First-principles data

Task: estimate the r2SCAN+rVV10 result for MgInAlS4 in Imma.
Answer: atomic volume 20.5 Å³ per atom

Q: What does r2SCAN meta-GGA give for CaZrO2(0001) in P6_3/mmc?
A: The E_surf is 1.57 J/m^2.

Task: estimate the r2SCAN meta-GGA result for TiSi2O6 in C2 (remark: without LO-TO splitting).
Answer: highest Γ-point phonon frequency 1109 cm⁻¹

Task: estimate the r2SCAN meta-GGA result for Cu9Zn7Ga2 in P-31m.
Answer: shear elastic modulus 42 GPa and elastic modulus 115 GPa

Task: estimate the r2SCAN meta-GGA result for BiTiWO6 in R3.
Answer: net spin moment 0.00 μB/atom

Task: estimate the phonons at Γ and the response to a field (r2SCAN+rVV10) result for AgZn2GaTe4 in I-42m (temperature: 900, bands: hse06, carriers: electrons, doping: 19).
Answer: AMSET input static dielectric constant ε_0 11.1 and ħω_po 24 meV

Task: estimate the AMSET without the carriers' screening of phonons (r2SCAN's bands fitted to HSE06's, with spin-orbit coupling) result for AgAu2NbTe4 in P-42m (temperature: 900, bands: hse06, carriers: electrons, doping: 19).
Answer: thermoelectric power from AMSET for 10¹⁹ electrons/cm³ at 900 K -560 μV/K, peak n-type thermoelectric power factor S²σ at 900 K from AMSET 11.1 μW/(cm K²), AMSET-calculated best-axis power factor (PF) at 900 K, maximized over electron concentration 12.1 μW/(cm K²), AMSET n-type PF_best/PF_worst at 900 K and the optimal doping for the best axis 1.2 and maximum n-type thermoelectric figure of merit at 900 K for an assumed κ_L 0.74

Q: What does r2SCAN meta-GGA give for K4Pt3S5 in P6_3/mcm?
A: The E_f is -0.98 eV atom⁻¹.